DFT results

The reaction 1/2 N2(g) → N(surface) on N adsorbed on clean Ag(111), coverage 3.5 nm⁻² (0.86 nm^2 surface supercell) was studied in r2SCAN+rVV10 (remark: this method missed its lab check; a rebuilt layer, which a real surface needn't reach), where its coverage-averaged reaction energy, 0 → this coverage equals 2.67 eV and its incremental reaction energy, averaged from 1.2 per nm² up to this coverage equals 2.57 eV.
The reaction Br(g) → Br(surface) on Br adsorbed on clean Ru(10-10), coverage 13.1 nm⁻² (0.92 nm^2 surface supercell) was studied in RPBE//r2SCAN+rVV10 (remark: r2SCAN+rVV10 missed its lab check; a rebuilt layer, which a real surface needn't reach; its electronic state is in doubt; r2SCAN+rVV10's magnetism here may be an artefact), where its coverage-averaged reaction energy, 0 → this coverage equals -2.08 eV.
Within rev-vdW-DF2//r2SCAN+rVV10, the reaction HCl(g) → Cl(surface) + 1/2 H2(g) on initially bare In0.5Ga0.5As(110), after adsorbing 1.4 Cl per nm² (1.46 nm² cell) (remark: r2SCAN+rVV10 missed its lab check on metals; a rebuilt layer, which a real surface needn't reach; the alloy is an ordered stand-in) is found to have a coverage-averaged reaction energy, 0 → this coverage of -0.88 eV.
The reaction HCl(g) → Cl(surface) + 1/2 H2(g) on initially bare Si0.5Ge0.5(100), with buckled dimers (p(2×2)), after adsorbing 6.5 Cl per nm² (1.23 nm² cell) was studied in RPBE//r2SCAN+rVV10 (remark: r2SCAN+rVV10 missed its lab check on metals; one random arrangement of the alloy), where its coverage-averaged reaction energy, 0 → this coverage equals -1.11 eV.
The reaction N(surface) + 2 H2O(g) → 2 O(surface) + NH3(g) + 1/2 H2(g) on initially bare cubic TaN(100), after replacing 7.8 N per nm² by 2 O each (0.77 nm² cell) was studied in RPBE//r2SCAN+rVV10 (remark: not checked against measurements; a rebuilt layer, which a real surface needn't reach; r2SCAN+rVV10's magnetism here may be an artefact; the slab may be too thin; the starting surface has a lower form), where its coverage-averaged reaction energy, 0 → this coverage equals -2.51 eV and its incremental reaction energy, averaged from 5.2 per nm² up to this coverage equals -1.62 eV.
The reaction 1/2 Cl2(g) → Cl(surface) on Ge(111), with one Cl on each top Ge atom, after adsorbing 1.6 Cl per nm² (1.25 nm² cell) was studied in RPBE//r2SCAN+rVV10 (remark: r2SCAN+rVV10 missed its lab check on metals; a rebuilt layer, which a real surface needn't reach), where its coverage-averaged reaction energy, 0 → this coverage equals -0.16 eV.
Within RPBE//r2SCAN+rVV10, the reaction O(surface) + 2 HCl(g) → 2 Cl(surface) + H2O(g) on initially bare α-MoO3(010), after replacing 0.8 O per nm² by 2 Cl each (1.29 nm² cell) (remark: not checked against measurements; a rebuilt layer, which a real surface needn't reach; the slab may be too thin) is found to have a coverage-averaged reaction energy, 0 → this coverage of 1.06 eV.
Within RPBE//r2SCAN+rVV10, the reaction 1/2 Cl2(g) → Cl(surface) on GaAs(110) + 4.4 Cl/nm² (adsorbed on the bare surface) (1.35 nm^2 surface supercell) (remark: r2SCAN+rVV10 missed its lab check on metals; a rebuilt layer, which a real surface needn't reach) is found to have an incremental reaction energy, averaged from 3.0 per nm² up to this coverage of -1.29 eV.
Within HSE06//r2SCAN+rVV10, the reaction OH(surface) + 1/2 F2(g) → F(surface) + 1/2 O2(g) + 1/2 H2(g) on rearranged form of hydroxylated tetragonal SrTiO3(001), SrO-ended, with OH that bridge two Sr and lattice OH, after replacing 5.0 OH per nm² by F (1.21 nm² cell) (remark: not checked against measurements) is found to have a coverage-averaged reaction energy, 0 → this coverage of -0.98 eV.
The reaction S(g) → S(surface) on S adsorbed on clean Rh(100), coverage 3.5 nm⁻² (1.15 nm^2 surface supercell) was studied in r2SCAN+rVV10 (remark: this method missed its lab check; its electronic state is in doubt), where its coverage-averaged reaction energy, 0 → this coverage equals -6.38 eV.
Within rev-vdW-DF2//r2SCAN+rVV10, the reaction 1/2 F2(g) → F(surface) on ZrN(100) + 1.2 F/nm² (adsorbed on the bare surface) (0.84 nm^2 surface supercell) (remark: not checked against measurements) is found to have a coverage-averaged reaction energy, 0 → this coverage of -4.92 eV.
The reaction HBr(g) → Br(surface) + 1/2 H2(g) on TiSi₂(C54)(001), rearranged from the bare surface, at 7.7 adsorbed Br per nm² (1.57 nm^2 surface supercell) was studied in r2SCAN+rVV10 (remark: not checked against measurements; a rebuilt layer, which a real surface needn't reach), where its coverage-averaged reaction energy, 0 → this coverage equals -1.59 eV.
The reaction HF(g) → F(surface) + 1/2 H2(g) on Si(111):F (one F atop each top-layer Si atom) at an added F coverage of 1.7 per nm² (1.15 nm^2 surface supercell) was studied in r2SCAN+rVV10 (remark: this method missed its lab check on metals; a rebuilt layer, which a real surface needn't reach), where its coverage-averaged reaction energy, 0 → this coverage equals -0.62 eV.
The reaction HCl(g) → HCl(surface, split or whole) on anatase TiO₂(001) with 7.0 HCl per nm² adsorbed on the clean surface (1.28 nm^2 surface supercell) was studied in r2SCAN+rVV10 (remark: not checked against measurements; a rebuilt layer, which a real surface needn't reach; the starting surface has a lower form), where its coverage-averaged reaction energy, 0 → this coverage equals -1.29 eV and its incremental reaction energy, averaged from 5.5 per nm² up to this coverage equals -0.40 eV.
Within RPA@PBEsol//r2SCAN+rVV10, the reaction HF(g) → HF(surface, split or whole) on surface formed by adsorbing HF on bare rutile GeO₂(110) at an areal density of 8.4 nm⁻² (1.07 nm^2 surface supercell) (remark: not checked against measurements; sensitive to the slab's thickness) is found to have a coverage-averaged reaction energy, 0 → this coverage of -1.13 eV.
Within rev-vdW-DF2//r2SCAN+rVV10, the reaction HF(g) → HF(surface, split or whole) on (0001) surface of hexagonal La₂O₃, initially bare, after adsorbing 1.7 HF per square nanometre (1.20 nm^2 surface supercell) (remark: not checked against measurements; a rebuilt layer, which a real surface needn't reach) is found to have a coverage-averaged reaction energy, 0 → this coverage of -1.66 eV and an incremental reaction energy, averaged from 0.8 per nm² up to this coverage of -1.82 eV.
The reaction HF(g) → F(surface) + 1/2 H2(g) on initially bare 4H-SiC(11-20), after adsorbing 18.6 F per nm² (1.07 nm² cell) was studied in RPBE//r2SCAN+rVV10 (remark: r2SCAN+rVV10 missed its lab check on metals; a rebuilt layer, which a real surface needn't reach), where its coverage-averaged reaction energy, 0 → this coverage equals -1.03 eV.
Within rev-vdW-DF2//r2SCAN+rVV10, the reaction O(surface) + 2 HF(g) → 2 F(surface) + H2O(g) on (001) surface of monoclinic WO₃, bare at first, after ligand exchange of 5.5 O per nm² at a ratio of 2 F per O (1.08 nm^2 surface supercell) (remark: not checked against measurements; a rebuilt layer, which a real surface needn't reach) is found to have a coverage-averaged reaction energy, 0 → this coverage of -0.56 eV and an incremental reaction energy, averaged from 3.7 per nm² up to this coverage of -0.18 eV.
Within rev-vdW-DF2//r2SCAN+rVV10, the reaction F(g) → F(surface) on F adsorbed on clean W(100), coverage 10.0 nm⁻² (0.80 nm^2 surface supercell) (remark: r2SCAN+rVV10 missed its lab check; r2SCAN+rVV10's magnetism here may be an artefact) is found to have a coverage-averaged reaction energy, 0 → this coverage of -5.65 eV.
The reaction N(surface) + 3 HBr(g) → 3 Br(surface) + NH3(g) on β-Si₃N₄(10-10) after N → 3 Br substitution at 4.5 sites/nm² on the clean surface (1.32 nm^2 surface supercell) was studied in r2SCAN+rVV10 (remark: not checked against measurements; a rebuilt layer, which a real surface needn't reach), where its coverage-averaged reaction energy, 0 → this coverage equals -3.73 eV and its incremental reaction energy, averaged from 3.0 per nm² up to this coverage equals -3.62 eV.
The reaction HBr(g) → HBr(surface, split or whole) on initially clean, siloxane-capped alpha-quartz SiO₂(0001) after adsorption of 3.5 × 10¹⁴ HBr molecules/cm² (1.44 nm^2 surface supercell) was studied in RPBE//r2SCAN+rVV10 (remark: not checked against measurements; a rebuilt layer, which a real surface needn't reach), where its incremental reaction energy, averaged from 2.8 per nm² up to this coverage equals -0.22 eV.
Within r2SCAN+rVV10, the reaction 1/2 H2(g) → H(surface) on initially bare GaN(10-10), after adsorbing 2.0 H per nm² (0.99 nm² cell) (remark: not checked against measurements) is found to have a coverage-averaged reaction energy, 0 → this coverage of -0.96 eV.
The reaction N(surface) + 3 HF(g) → 3 F(surface) + NH3(g) on AlN(0001), with three F for every four top Al atoms, after replacing 1.0 N per nm² by 3 F each (1.00 nm^2 surface supercell) was studied in RPBE//r2SCAN+rVV10 (remark: not checked against measurements; a rebuilt layer, which a real surface needn't reach; the polar slab has an unscreened field), where its coverage-averaged reaction energy, 0 → this coverage equals -3.19 eV.
The reaction 1/2 S2(g) → S(surface) on S adsorbed on clean Au(100), coverage 0.7 nm⁻² (1.34 nm^2 surface supercell) was studied in RPBE//r2SCAN+rVV10 (remark: r2SCAN+rVV10 missed its lab check), where its coverage-averaged reaction energy, 0 → this coverage equals -0.76 eV.
The reaction H2S(g) → S(surface) + H2(g) on S adsorbed on clean Mo(211), coverage 16.5 nm⁻² (0.97 nm^2 surface supercell) was studied in rev-vdW-DF2//r2SCAN+rVV10 (remark: r2SCAN+rVV10 missed its lab check; a rebuilt layer, which a real surface needn't reach; r2SCAN+rVV10's magnetism here may be an artefact), where its coverage-averaged reaction energy, 0 → this coverage equals -1.71 eV.
The reaction N(surface) + 3/2 F2(g) → 3 F(surface) + 1/2 N2(g) on initially bare NbN(100), after replacing 7.7 N per nm² by 3 F each (0.78 nm² cell) was studied in r2SCAN+rVV10 (remark: not checked against measurements; a rebuilt layer, which a real surface needn't reach; r2SCAN+rVV10's magnetism here may be an artefact; the slab may be too thin), where its coverage-averaged reaction energy, 0 → this coverage equals -10.71 eV.
Within RPA@PBEsol//r2SCAN+rVV10, the reaction O(surface) + H2S(g) → S(surface) + H2O(g) on initially bare rutile SnO2(110), after replacing 4.7 O per nm² by S (1.29 nm^2 surface supercell) (remark: not checked against measurements; sensitive to the slab's thickness) is found to have a coverage-averaged reaction energy, 0 → this coverage of -0.52 eV.
Within r2SCAN+rVV10, the reaction H(surface) + 1/2 Br2(g) → Br(surface) + 1/2 H2(g) on diamond(100)-(2×1), with one H on each dimer atom, after replacing 7.9 H per nm² by Br (1.01 nm^2 surface supercell) (remark: this method missed its lab check on metals) is found to have a coverage-averaged reaction energy, 0 → this coverage of 0.26 eV.
The reaction O(surface) + H2S(g) → S(surface) + H2O(g) on rearranged form of bare monoclinic ZrO2(001), after replacing 8.4 O per nm² by S (1.07 nm^2 surface supercell) was studied in HSE06//r2SCAN+rVV10 (remark: not checked against measurements; a rebuilt layer, which a real surface needn't reach), where its coverage-averaged reaction energy, 0 → this coverage equals 0.23 eV and its incremental reaction energy, averaged from 5.6 per nm² up to this coverage equals 0.73 eV.
Within RPBE//r2SCAN+rVV10, the reaction 1/2 Br2(g) → Br(surface) on Br adsorbed on clean Nb(110), coverage 9.8 nm⁻² (0.92 nm^2 surface supercell) (remark: r2SCAN+rVV10 missed its lab check) is found to have a coverage-averaged reaction energy, 0 → this coverage of -1.95 eV and an incremental reaction energy, averaged from 6.5 per nm² up to this coverage of -0.73 eV.
Within r2SCAN+rVV10, the reaction HF(g) → HF(surface, split or whole) on hydroxylated α-Al2O3(1-102), with 4.1 terminal OH and 4.1 bridging OH per nm², after adsorbing 4.9 HF per nm² (1.22 nm^2 surface supercell) (remark: not checked against measurements; the starting surface has a lower form) is found to have a coverage-averaged reaction energy, 0 → this coverage of -2.25 eV and an incremental reaction energy, averaged from 3.3 per nm² up to this coverage of -1.76 eV.